First-principles data

Within DFT (r2SCAN), the Sn-W pair (SnGa–WIn) in InGaZnO<sub>4</sub> (P2/m, No. 10) (ordered-cation cell, In site, coordination number 6 (O), d<sub>avg</sub> = 2.19 Å, M = 1 μB (q = +3), M = 2 μB (q = +2)) (remark: the same atoms are lower as another defect; the pair isn't bound at some charges; such energies were too low in their lab check) is found to have a Franck-Condon photoionization energy for electron release from charge +2 of 1.15 eV and an E<sub>em</sub> for hole capture at q = +2 (vertical, if radiative) of 0.64 eV. the reaction C<sub>2</sub>H<sub>2</sub>* → 2 CH* on Al/Co-terminated CoAl(110) precovered with 4.4 CO per nm² (simulation cell of 0.91 nm² in the surface plane) was studied in harmonic transition-state theory on RPBE//rev-vdW-DF2, where its log10 k<sub>fwd</sub> (s⁻¹) at 200 °C equals -6.9, its log10 k<sub>fwd</sub> (s⁻¹) at 300 °C equals -3.4, its log10 k<sub>fwd</sub> (s⁻¹) at 400 °C equals -0.9 and its log10 of the site-normalized backward rate constant in s⁻¹ at unit coverages, 300 °C equals 2.5.